First-principles data

1. KSnFI<sub>2</sub> in #11, freestanding sheet, 2 layers: r2SCAN+D3(BJ) cleaving energy 0.26 J m-2
2. CoCl3 in C2/m, sheet, 3 layers: rVV10 cleaving energy 0.31 J m-2
3. CdI2-type hafnium ditelluride, freestanding sheet, 1 layer: r2SCAN+D3(BJ) cleaving energy 0.35 J m-2
4. ZrMoTe<sub>4</sub> in #8, freestanding sheet, 1 layer: r2SCAN+rVV10 cleaving energy 0.39 J m-2
5. In<sub>3</sub>GaSe<sub>3</sub>S in #6, freestanding sheet, 2 layers: SevenNet-l3i5+D3(BJ) (machine-learned potential) cleaving energy 0.28 J m-2
6. WMo<sub>3</sub>Se<sub>4</sub>Te<sub>4</sub> in #8, freestanding sheet, 3 layers: rVV10 cleaving energy 0.54 J m-2
7. InClBr<sub>2</sub> in #5, freestanding sheet, 2 layers: r2SCAN+D3(BJ) cleaving energy 0.18 J m-2
8. SbInSeTe<sub>2</sub> in #160, freestanding sheet, 2 layers: PET-OMAD-S+D3(BJ) (machine-learned potential) cleaving energy 0.77 J m-2